{"formula": "monoclinic HfO2", "case": "La-vacancy pair (La_Hf–v_O), charge +2, spin 1/2, on the O site with 3 Hf at a mean 2.08 Å, about C1 symmetry, nucleus: O with 3 Hf at 2.04 to 2.14 Å, 2.77 Å from the atom with the most spin", "xc": "hybrid DFT (HSE06)", "isotropic ¹⁷O HFCC [MHz]": -6.35, "anisotropic part b of the ¹⁷O hyperfine interaction (A∥ = a_iso + 2b) [MHz]": -6.63, "e²qQ/h for ¹⁷O [MHz]": -0.90, "η_EFG": 0.82, "atomic spin population (Voronoi partitioning) [electrons]": 0.037, "s contribution to the site's PAW-sphere spin magnetisation [electrons]": 0.001}
{"formula": "α-quartz SiO2", "case": "C-C pair (C_O–C_O), charge +1, spin 1/2, about C1 symmetry, nucleus: O with 2 Si at 1.57 to 1.64 Å, 2.87 Å from the atom with the most spin", "xc": "DD-PBE0 on HSE06 geometries", "remark": "this charge is never the stable one", "isotropic ¹⁷O HFCC [MHz]": -3.57, "anisotropic part b of the ¹⁷O hyperfine interaction (A∥ = a_iso + 2b) [MHz]": -6.51, "e²qQ/h for ¹⁷O [MHz]": -4.98, "atomic spin population (Voronoi partitioning) [electrons]": 0.034}
{"formula": "wurtzite ZnO", "sg": "P63mc", "case": "Ga on Zn's site next to a vacancy of Zn, charge 0, spin 1/2, about C1 symmetry, nucleus: O with 3 Zn at 2.00 to 2.01 Å, with the most spin", "xc": "DD-PBE0 on HSE06 geometries", "isotropic ¹⁷O HFCC [MHz]": -52.7, "anisotropic part b of the ¹⁷O hyperfine interaction (A∥ = a_iso + 2b) [MHz]": -124, "e²qQ/h for ¹⁷O [MHz]": -12.8, "atomic spin population (Voronoi partitioning) [electrons]": 0.841}
{"formula": "β-Ga2O3", "sg": "C2/m", "case": "interstitial N, charge 0, spin 1/2, about C1 symmetry, nucleus: O with 1 N at 1.32 Å and 1 Ga at 1.90 Å, 1.32 Å from the atom with the most spin", "xc": "r2SCAN on HSE06 geometries", "remark": "in a test radical the isotropic part was over 25% off the all-electron value", "isotropic ¹⁷O HFCC [MHz]": -42.7, "anisotropic part b of the ¹⁷O hyperfine interaction (A∥ = a_iso + 2b) [MHz]": -44.5}
{"formula": "α-Al2O3", "sg": "R-3c", "case": "Al-site Cu (Cu_Al), charge -1, spin 1/2, about C1 symmetry, nucleus: O with 3 Al at 1.83 to 1.94 Å and 1 Cu at 1.92 Å, 1.92 Å from the atom with the most spin, mean of 2 alike", "xc": "hybrid DFT (HSE06)", "isotropic ¹⁷O HFCC [MHz]": -42.4, "anisotropic part b of the ¹⁷O hyperfine interaction (A∥ = a_iso + 2b) [MHz]": -12.7, "e²qQ/h for ¹⁷O [MHz]": 2.38, "η_EFG": 0.62, "atomic spin population (Voronoi partitioning) [electrons]": 0.067, "s contribution to the site's PAW-sphere spin magnetisation [electrons]": 0.005}
{"formula": "monoclinic hafnium zirconium oxide (HfZrO4)", "sg": "Pc", "case": "Hf-site Ti (Ti_Hf), polar orthorhombic phase, Hf and Zr in alternate (001) planes, charge -2, spin 1, about C1 symmetry, nucleus: O with 2 Zr at 2.03 to 2.17 Å and 1 Hf at 2.10 Å, 3.59 Å from the atom with the most spin", "xc": "DD-PBE0 on HSE06 geometries", "isotropic ¹⁷O HFCC [MHz]": -2.52, "anisotropic part b of the ¹⁷O hyperfine interaction (A∥ = a_iso + 2b) [MHz]": -0.66, "e²qQ/h for ¹⁷O [MHz]": 1.32, "atomic spin population (Voronoi partitioning) [electrons]": 0.013}
{"formula": "hafnon (HfSiO4)", "case": "H-H pair (H_i–H_i), charge -1, spin 1/2, about C2 symmetry, nucleus: O with 1 Si at 1.70 Å and 2 Hf at 2.10 to 2.22 Å, 2.57 Å from the atom with the most spin, mean of 2 alike", "xc": "PBEsol on HSE06 geometries", "remark": "this charge is never the stable one", "isotropic ¹⁷O HFCC [MHz]": -15.0, "anisotropic part b of the ¹⁷O hyperfine interaction (A∥ = a_iso + 2b) [MHz]": -2.94, "e²qQ/h for ¹⁷O [MHz]": -2.77, "atomic spin population (Voronoi partitioning) [electrons]": 0.022}
{"formula": "orthorhombic Si2N2O", "sg": "Cmc2_1", "case": "antisite O on the N sublattice (O_N), charge -2, spin 1/2, about C1 symmetry, nucleus: O with 3 Si at 1.75 to 1.88 Å, part of the defect, 1.78 Å from the atom with the most spin", "xc": "PBEsol on HSE06 geometries", "remark": "this charge is never the stable one", "isotropic ¹⁷O HFCC [MHz]": -0.14, "anisotropic part b of the ¹⁷O hyperfine interaction (A∥ = a_iso + 2b) [MHz]": -9.46, "e²qQ/h for ¹⁷O [MHz]": -2.01, "atomic spin population (Voronoi partitioning) [electrons]": 0.058}
{"formula": "monoclinic ZrO2", "sg": "P2_1/c", "case": "interstitial O (O_i), charge -1, spin 1/2, about C1 symmetry, nucleus: O with 2 O at 2.04 to 2.32 Å and 3 Zr at 2.11 to 2.36 Å, part of the defect and with the most spin", "xc": "hybrid DFT (HSE06)", "remark": "this charge is never the stable one", "isotropic ¹⁷O HFCC [MHz]": -56.9, "anisotropic part b of the ¹⁷O hyperfine interaction (A∥ = a_iso + 2b) [MHz]": -96.9, "e²qQ/h for ¹⁷O [MHz]": -8.64, "η_EFG": 0.25, "atomic spin population (Voronoi partitioning) [electrons]": 0.600, "s contribution to the site's PAW-sphere spin magnetisation [electrons]": 0.011}
{"formula": "monoclinic indium gallium zinc oxide (InGaZnO4)", "sg": "P2/m", "case": "missing In atom (v_In), Ga and Zn ordered in rows, charge -1, spin 1, on the In site with 6 O at a mean 2.19 Å, about C2h symmetry, nucleus: O with 1 Zn at 2.02 Å and 2 In at 2.23 Å, with the most spin, mean of 2 alike", "xc": "r2SCAN on HSE06 geometries", "remark": "this charge is never the stable one; in a test radical the isotropic part was over 25% off the all-electron value", "isotropic ¹⁷O HFCC [MHz]": -47.2, "anisotropic part b of the ¹⁷O hyperfine interaction (A∥ = a_iso + 2b) [MHz]": -58.8}